GGA-PBEsol run on tin hafnium oxide SnHfO4 (P-421m), -1.5% uniaxial strain along [110] finished: average electron effective mass = 0.40 m_e
GLLB-SC run on GeMg2N4Si (Pc), +4.5% shear strain between [100] and [010] finished: average electron effective mass = 0.33 m_e
PBE+D3 run on S3Se5Sn4 (Cm), +0.5% uniaxial strain along [100] finished: average electron effective mass = 0.35 m_e
AM05 run on S2Sc2Se (P-3m1) (remark: doubtful) finished: average electron effective mass = 1.30 m_e
rVV10 run on PbSnO2 (Cmc21) finished: average electron effective mass = 0.28 m_e
DFT-LDA run on Ta3VO10 (Pm) (remark: doubtful) finished: average electron effective mass = 1.67 m_e
GGA-PBE run on gallium aluminum nitride GaAlN2 (Pmn21), +2.4% uniaxial strain along [100] finished: average electron effective mass = 0.24 m_e
rSCAN run on orthorhombic-II HfO2, at 4.5 GPa finished: average electron effective mass = 0.83 m_e
GGA-PBE run on Pb3HfTi2O9 (Cmmm) (remark: doubtful) finished: average electron effective mass = 0.71 m_e
GLLB-SC run on strontium zirconium titanium oxide Sr2ZrTiO6 (P4/mcc), +3% biaxial strain in the (001) plane (remark: doubtful) finished: average electron effective mass = 1.05 m_e
GGA-PBE run on barium strontium zirconium oxide Ba3SrZr2O8 (Amm2), +3% uniaxial strain along [001] (remark: doubtful) finished: average electron effective mass = 0.53 m_e
r2SCAN meta-GGA run on cubic AgCl6Rb2Sb, +1.2% biaxial strain in the (111) plane finished: average electron effective mass = 0.36 m_e